Si-O bond breaking by HF(aq) plus H₃O⁺(aq) in SiO₂ modeled as a Si(OSiH₃)₂(OH)-OSiH₃ cluster, reactants plus 3 explicit H2O, preformed etchant complex conc. 1 M, associative mechanism by DLPNO-CCSD(T)/CBS//B3LYP-D4 plus ωB97M-V/SMD solvation (remark: this method missed its lab check) => Gibbs energy of the reactant complex relative to the separated reactants (25 °C) 28.0 kJ/mol, Gibbs energy of the first transition state relative to the separated reactants (Si-F forms and H transfer, 25 °C) 78.2 kJ/mol, Gibbs energy of the first intermediate relative to the separated reactants (adduct, 25 °C) 56.9 kJ/mol, Gibbs energy of the second transition state relative to the separated reactants (H transfer, 25 °C) 57.8 kJ/mol, Gibbs energy of the second intermediate relative to the separated reactants (adduct, 25 °C) 42.5 kJ/mol, Gibbs energy of the product complex relative to the separated reactants (25 °C) 19.9 kJ/mol
Si–C bond-breaking reaction of Si(OH)₂F-CH₂SiH₃ (a cluster modeling SiC or SiCO) with HF₂⁻ in water, associative attack at 1 molar etchant, with 3 more water molecules included explicitly by ωB97M-V/SMD//B3LYP-D4 (remark: this method missed its lab check) => Gibbs energy of the reactant complex relative to the separated reactants (25 °C) 11.3 kJ/mol, Gibbs energy of the first transition state relative to the separated reactants (Si-F forms and H transfer, 25 °C) 64.2 kJ/mol, Gibbs energy of the intermediate relative to the separated reactants (adduct, 25 °C) 22.8 kJ/mol, Gibbs energy of the second transition state relative to the separated reactants (Si-C breaks and H transfer, 25 °C) 135.0 kJ/mol, Gibbs energy of the product complex relative to the separated reactants (25 °C) -96.1 kJ/mol